H/CoSi2(111) (Si-terminated surface), least strongly bound atom of the H adlayer (10.1 nm⁻², 5 per cell), lowest-energy site, other adatoms remaining on the surface
functional: rev-vdW-DF2
vibrational wavenumber of H in the frozen host (lowest of its three modes): 573 1/cm
middle of three vibrational eigenfrequencies with only the H atom free to move: 610 1/cm
ν_max(H) (highest of 3 modes, fixed host): 2009 1/cm

interstitial H atom beneath the Cu(111) surface, 2.0 hydrogen atoms per nm², in the most stable of the sites lying 2.15 to 4.3 Å under the surface
functional: rev-vdW-DF2
vibrational wavenumber of H in the frozen host (lowest of its three modes): 672 1/cm
middle of three vibrational eigenfrequencies with only the H atom free to move: 680 1/cm
ν_max(H) (highest of 3 modes, fixed host): 698 1/cm

interstitial H atom beneath the Ir(111) surface, 9 H* per cell, areal density 15.5 nm⁻², weakest-binding one moved to its minimum-energy site 2.15–4.3 Å under the surface, other H* staying adsorbed
functional: rev-vdW-DF2
vibrational wavenumber of H in the frozen host (lowest of its three modes): 388 1/cm
middle of three vibrational eigenfrequencies with only the H atom free to move: 415 1/cm
ν_max(H) (highest of 3 modes, fixed host): 542 1/cm